r2SCAN+rVV10//rev-vdW-DF2 run on surface-bound MoOBr₃ on (101̄1)-oriented hexagonal MoSi₂ with silicon termination (remark: the same calculation in rev-vdW-DF2 missed its lab check; the surface itself rearranges; some starts fell apart, so it may be short-lived) finished: Ead (negative = bound) = -3.63 eV, E_form using solid Mo and HBr, H₂O and H₂ gases as references = -4.39 eV
hybrid DFT (HSE06) run on an O vacancy near the interface of SiO2 on Si(001) (model 2), 0.2 Å into the amorphous SiO2 from interface 1 (remark: one site in one model; shallow levels aren't counted) finished: stable charge state throughout the Si band gap = 0.00 e
a collision-limit estimate on PBE0-D3(BJ) run on gas-phase reaction SnCl2(OMe2) → SnCl2 + Me2O (remark: not checked against measurements) finished: log10 of an upper bound on the high-pressure rate constant in s⁻¹ at 200 °C = 10.2, log10 of an upper bound on the high-pressure rate constant in s⁻¹ at 300 °C = 11.5, log10 of an upper bound on the high-pressure rate constant in s⁻¹ at 400 °C = 12.3
HSE06 on r2SCAN geometries run on a-Ga-Zn-O (cation ratio Ga:Zn = 1:2), Ga atom (bonded to 4 O at 1.79 to 1.92 Å), defect-free, quenched sample 2 (remark: such values missed their lab check; a learned potential made the glass) finished: ⁷¹Ga NMR quadrupolar coupling parameter C_Q = 20.2 MHz
PBE0-D3(BJ)//ωB97X-D3(BJ) run on gaseous Si(tBu)Cl3, name: (tert-butyl)trichlorosilane (remark: this method's mean absolute error is over its lab check's limit) finished: adiabatic electron affinity Eea = 0.30 eV
DFT (r2SCAN) run on a-In-Ga-O (cation ratio In:Ga = 1:1), O atom (bonded to 2 In and 1 Ga; 3.13 Å from the defect) at an O vacancy holding one H (charge +1; as H on metal; the missing O was bonded to 3 In and 1 Ga; nearest metals Ga at 1.8 Å, In at 2.3 Å, In at 2.4 Å, Ga at 3.2 Å and In at 3.3 Å) (remark: such values missed their lab check; a learned potential made the glass) finished: electric quadrupole coupling constant C_Q of the O-17 nucleus = 5.65 MHz, asymmetry parameter of the nuclear quadrupole interaction = 0.50
r2SCAN+rVV10 run on non-crystalline Si₃N₄, one Kr atom, at one cell's lowest site, centred 2.24 Å from the nearest atom of the undisturbed glass, closest contact Kr to N 2.58 Å, at rest (remark: a learned potential made the glass) finished: highest harmonic frequency from the guest-only partial Hessian = 230 cm⁻¹, 2nd highest harmonic frequency of the guest (host atoms fixed) = 180 cm⁻¹, 3rd highest guest harmonic frequency in the frozen-host approximation = 130 cm⁻¹
DFT-PBEsol run on Pca2₁ ZrO₂ with 6.25% La on cation sites, compensated by vacancies on 1.56% of O sites, stress-free, one quasi-random Zr30La2O63 cell, lowest unconstrained path found for polarization reversal in 32 formula units (remark: not checked against measurements) finished: ferroelectric switching energy barrier = 28.1 meV per formula unit